First-principles data

clean (110) surface of InP, surface P atom (bonded to H and 3 In; 0.4 Å below the adsorbate-free surface's top heavy atom) beside the adsorbed product of the step H2S → SH* + H* (H2S dissociates at a bond to H), at a coverage of 0.68/nm² | PBEsol ΔSCF on r²SCAN+rVV10 geometries (remark: its lab check passed, but had no case like this; the product may have lower forms) | P 2p3/2 core ionization energy (relative to the vacuum level of the surface with no adsorbate, calibrated using one experimental peak) 134.13 eV | P 2p3/2 BE shift from the substrate signal 0.62 eV
OH- and H-passivated Si(100)-2×1 (one of each per dimer, OH lining one side of the row and H the other), P atom (in Cl2P; bonded to 2 Cl, and to Si of the surface) of reacted PCl3 (split into Cl2P (on Si) and Cl (on Si)), at a coverage of 0.85/nm² | r²SCAN ΔSCF on r²SCAN+rVV10 geometries (remark: its lab check passed, but had no case like this; the surface is metastable, as it has a lower form; other products may be lower; less sure, as electrons probably drifted into a level that the hole pulls down) | P 2p3/2 core ionization energy (relative to the vacuum level of the surface with no adsorbate, calibrated using one experimental peak) 136.02 eV
SiO₂-covered Si(001), added P atom (bonded to 1 O at 1.64 Å and 2 Si at 2.29 Å; 1.1 Å into the Si from the interface) at a Si dangling bond (backed by two Si and one O) with P in place of the Si (charge 0; 1.1 Å into the Si from the interface) in a stack | PBEsol ΔSCF on HSE06 geometries (remark: atoms' shifts narrowly missed their lab check; one small model of the interface) | P 2p3/2 peak position in binding energy (zero at the Si VBM, one-point experimental calibration) 129.94 eV